{"formula": "a-Si₂N₂O", "case": "reaction Si-O + H2O → Si-OH + H-O of one molecule with one Si-O bond, single site chosen for a low-energy transition state: bond length 1.63 Å, Si under attack with 3 O and 1 N neighbors, departing O with 2 Si neighbors and a bond angle of 120°", "xc": "PBE0-D3(BJ) on r2SCAN+rVV10 geometries", "remark": "a learned potential made the glass", "theoretical gap of the cell at Γ (before the molecule comes) [eV]": 5.91, "theoretical gap of the cell at Γ (with the molecule beside it, before it reacts) [eV]": 5.90}
{"formula": "low-density amorphous InGaZnO₄ (5.24 g/cm³)", "case": "O atom (bonded to 2 In and 2 Zn; 3.67 Å from the defect) (the higher in coupling of 2 such) at interstitial H (charge +1; as a hydroxyl; nearest metals Zn at 2.5 Å, Zn at 2.5 Å, In at 2.8 Å, In at 2.8 Å and Ga at 2.9 Å)", "xc": "r²SCAN", "remark": "such values missed their lab check; a learned potential made the glass; includes a lasting rearrangement of the glass", "quadrupole coupling C_Q of ¹⁷O [MHz]": 2.70, "field-gradient asymmetry η": 0.51}
{"formula": "adsorbed O₃ on Ni(111)", "xc": "detailed balance with unit sticking on rev-vdW-DF2", "remark": "this method missed its lab check on binding energies; a stray imaginary mode, so a lower structure may lie near; some starts fell apart, so it may be short-lived", "log10 of the desorption rate constant in s⁻¹ (200 °C)": -14.7, "log10 of the desorption rate constant in s⁻¹ (300 °C)": -9.3, "log10 of the desorption rate constant in s⁻¹ (400 °C)": -5.6}
{"formula": "dissociative electron capture by TiF yielding Ti⁻ + F in the gas phase", "xc": "CCSD(T)//ωB97X-D3(BJ)", "remark": "not checked against measurements", "thermochemical threshold energy at 0 K [eV]": 5.80}